Within HSE06 ΔSCF on r2SCAN geometries, amorphous InGaZnO4 of low density (5.53 g/cm³) (defect-free, quenched sample 7) (remark: such values missed their lab check; a learned potential made the glass) is found to have a change in the average core-level separation Eb(O 1s) − Eb(In 3d) compared with the In2O3 crystal of 0.00 eV, an offset of the mean oxygen 1s minus gallium 2p binding-energy difference from the crystalline beta-Ga2O3 value of -0.32 eV and a change in the average core-level separation Eb(O 1s) − Eb(Zn 2p) compared with the ZnO crystal of -0.36 eV.